When In3Se2S2 (space group C2/m) is calculated with PBEsol+D3(BJ), the electronic DOS in a window of about ±0.2 eV centered on the Fermi energy is 0.195 states/eV per atom.
We ran WC on the (010) surface plane of In$_{2}$Mg (space group Cm) (5.0 Å film) (remark: doubtful) and found that its electronic DOS in a window of about ±0.2 eV centered on the Fermi energy is 0.337 states/eV per atom.
We ran r2SCAN+rVV10 on a 2D sheet of Mn$_{2}$TaS$_{6}$ (space group C2/m) (1 layer) and found that its electronic DOS in a window of about ±0.2 eV centered on the Fermi energy is 0.356 states/eV per atom, its spin polarization near E$_{F}$ is -59.27 % and its highest spin moment of any atom is 2.821 μB.
We ran HSE06 hybrid DFT on a (100)-oriented film of ZnAu$_{5}$Sr (about 11 Å thick, with Pt for the outermost Au) (remark: doubtful) and found that its electronic DOS in a window of about ±0.2 eV centered on the Fermi energy is 0.242 states/eV per atom.
We ran SG4 on the (001) surface plane of Al$_{5}$Ru$_{6}$Nb (space group Immm) (6.4 Å film) and found that its electronic DOS in a window of about ±0.2 eV centered on the Fermi energy is 0.853 states/eV per atom.
We ran HSE03 on the (010) surface plane of Ni$_{6}$Pd$_{2}$Fe (space group C2/m) (3.6 Å film) and found that its electronic DOS in a window of about ±0.2 eV centered on the Fermi energy is 0.256 states/eV per atom, its spin polarization near E$_{F}$ is -9.52 % and its highest spin moment of any atom is 3.498 μB.
We ran rVV10 on a 2D sheet of VMoSeTe$_{3}$ (space group C2/m) (2 layers) and found that its electronic DOS in a window of about ±0.2 eV centered on the Fermi energy is 0.698 states/eV per atom.
We ran AM05 on the (100) surface plane of RhZnYGe$_{2}$ (space group I$\bar{4}$m2) (4.0 Å film) and found that its electronic DOS in a window of about ±0.2 eV centered on the Fermi energy is 0.507 states/eV per atom.
When the (001) surface plane of Zn$_{2}$Ti$_{3}$O (space group P4$_{1}$32) (10.1 Å film) is calculated with r2SCAN meta-GGA, the electronic DOS in a window of about ±0.2 eV centered on the Fermi energy is 0.798 states/eV per atom.
When the (11$\bar{2}$0) surface plane of Ni$_{3}$PtCo$_{4}$ (space group R3m) (5.1 Å film) is calculated with r2SCAN meta-GGA, the electronic DOS in a window of about ±0.2 eV centered on the Fermi energy is 0.850 states/eV per atom, the spin polarization near E$_{F}$ is -60.47 % and the highest spin moment of any atom is 2.117 μB.
We ran r2SCAN+SOC on the (11$\bar{2}$0) surface plane of GaPtCa (space group P$\bar{6}$m2) (4.3 Å film) (remark: doubtful) and found that its electronic DOS in a window of about ±0.2 eV centered on the Fermi energy is 0.532 states/eV per atom.
When CrWV$_{3}$ (space group C2/m) is calculated with r2SCAN+rVV10, the electronic DOS in a window of about ±0.2 eV centered on the Fermi energy is 1.015 states/eV per atom.